Calculated properties

Crystal; Symmetry; System; Method; Remark; Result; measured
LuH2O2Cl; P21/m; (010) surface, 5.2 Å film; HSE; -; surface formation energy 0.49 J/m²; -
vanadium(IV) oxide; Cmcm; -; r²SCAN; -; "a 5.565 Å; unit-cell parameter b 8.222 Å; unit cell dimension c 6.162 Å; mass density 3.908 g/cc; mean nearest-neighbour distance 1.753 Å; separation of the closest pair of atoms 1.670 Å"; VO2 (P21/c): density 4.654 g/cm³
Y4Rh3Pd; P4/mmm; neutral Pd vacancy, 32-atom cell, from the pure elements; HSE; doubtful: it includes the strain energy of another functional's geometry; formation enthalpy 1.96 eV; -
Ca3In4Ge2; P31m; Al substituting for In (12-fold site), 1 in 12; r²SCAN; -; "a 7.558 Å; unit cell dimension c 4.531 Å; avg. dopant–NN distance (12 neighbors) 3.255 Å; relative variation of the volume per atom -1.364 %"; -
Ti3Ta3C4Si2; P-3m1; neutral C vacancy (site 2 of 2), 48-atom cell, from the pure elements; r²SCAN+rVV10; doubtful: it includes the strain energy of another functional's geometry; formation enthalpy 2.44 eV; -
CaGe4O9; C2; -; r²SCAN; -; electron effective mass m* 0.36 m₀; -
TiVO₄(001) slab; C2/m; t_film = 18.5 Å; HSE; -; CBM depth below vacuum 5.43 eV; -
BaSrPt₂Al₁₂; I4/mmm; -; WC; -; average DOS within approximately ±0.4 eV of the Fermi level 0.283 states/eV per atom; -
GaAl₃P₄; Pmm2; -; HSE; -; "theoretical largest gap near EF 2.292 eV; theoretical ε(lowest unoccupied) − ε(highest occupied) 2.292 eV"; -
Sc₄InBiO; P2₁/m; neutral scandium vacancy (V_Sc) (site 2 of 3), 28-atom simulation cell; GGA-PBEsol; doubtful: it relaxed to a cell whose proportions differ from the given one's by over 8%; average DOS within approximately ±0.4 eV of the Fermi level 0.731 states/eV per atom; -
plattnerite (lead(IV) oxide); -; silicon atom occupying a lead lattice site (Si_Pb), sublattice concentration 1/8; r²SCAN; -; theoretical ε(lowest unoccupied) − ε(highest occupied) 0.000 eV; -
Ca2PdAu; Fm-3m; (110) surface, 7.5 Å film; r²SCAN+SOC; -; work function φ 2.98 eV; -
YAuBi₂(101) slab; P4/nmm; t_film = 8.3 Å; optB86b-vdW; doubtful: it includes the strain energy of another functional's geometry; surface formation energy 0.79 J/m²; -
Fe₂CoPtB₂; Fmm2; -; PET-OMat-S (machine-learned potential); -; formation energy from the elements -0.17 eV per atom; -
WMo₂S₅Te; Cm; two-dimensional structure, layer count 1; r²SCAN+D3(BJ); doubtful; E_vac − E_VBM 5.36 eV; -
neptunium monotelluride(110) slab; Fm3̄m; t_film = 6.5 Å; PET-OMat-S (machine-learned potential); -; surface formation energy 0.77 J/m²; -